According to HSE06 hybrid DFT, an interstitial Ag atom (Agᵢ) in α-aluminium trifluoride in R3̄c, No. 167 has a d_NN(Ag–F) at q = +2 of 2.03 angstrom and a d_NN(Ag–F) at q = +1 of 2.24 angstrom.

According to r2SCAN meta-GGA, an interstitial Ag atom (Agᵢ) in fluorite calcium difluoride (remark: the guest may have taken a host atom's site) has a d_NN(Ag–F) at q = -1 of 2.63 angstrom.